DFT results

- B2 thorium monoantimonide: r2SCAN+rVV10 density 10.23 g/cm³, energy above competing phases 138 meV/atom, cohesive energy 5.52 eV/atom, states at Fermi level 0.52 per eV per atom